Computed values

In2ScYN4 (I-4m2), (100) surface, 9.4-Å-thick slab
functional: GGA-PBEsol
valence band maximum below the vacuum level: 4.03 eV

NaAlF4 (Cmcm), (110) surface, 10.6 Å film
functional: HSE
valence band maximum below the vacuum level: 9.66 eV

ZnCd2Se3 (P31m), (10-10) surface, 6.3-Å-thick slab
functional: r²SCAN
valence band maximum below the vacuum level: 6.18 eV

CuKTe, (11-20)-oriented film, film thickness ~11 Å, plane indexed on the ordered lattice, Na replacing the outermost K atoms
functional: HISS
valence band maximum below the vacuum level: 5.29 eV

TiHfSi2O8 (Immm), (001) surface, 9.6-Å-thick slab
functional: TASK
valence band maximum below the vacuum level: 7.12 eV

monoclinic PbSeO4, (001) surface, 10.5-Å-thick slab
functional: rev-vdW-DF2
valence band maximum below the vacuum level: 7.71 eV

Sc2S2Se (Immm), (100) surface, 14.9-Å-thick slab
functional: HSE
valence band maximum below the vacuum level: 5.67 eV

SnTiS3Se, two-dimensional crystal
functional: r²SCAN
remark: doubtful
valence band maximum below the vacuum level: 6.45 eV

Cu2CaSrP2 (P-3m1), (11-20) surface, 6.0-Å-thick slab
functional: GGA-PBEsol
valence band maximum below the vacuum level: 3.91 eV

Rb5H3Cl2 (C2/m), (100) surface, 18.7-Å-thick slab
functional: HSE
valence band maximum below the vacuum level: 3.38 eV

Ag2S (P212121), (001) surface, 7.1-Å-thick slab
functional: HSE
valence band maximum below the vacuum level: 5.74 eV

Zn2MgSrF8 (Cmmm), (010) surface, 7.0-Å-thick slab
functional: vdW-DF3-opt1
valence band maximum below the vacuum level: 8.16 eV